Calculated properties

With r2SCAN on HSE06 geometries, we obtain for a nearest-neighbor Si_Hf–Sr_Hf pair in monoclinic hafnium(IV) oxide (charge -1, spin 1/2, about C1 symmetry, nucleus: O with 1 Si at 1.73 Å, 1 Hf at 2.26 Å and 1 Sr at 2.61 Å, 2.08 Å from the atom with the most spin) (remark: this charge is never the stable one; in a test radical the isotropic part was over 25% off the all-electron value) an isotropic ¹⁷O hyperfine coupling a of -98.6 MHz and an axial ¹⁷O hyperfine coupling b (A∥ = a + 2b) of -73.7 MHz.